* Sr2TaNbN2O4 [P4bm]: HSE06 ΔE relative to the I4 configuration -0.136 meV/atom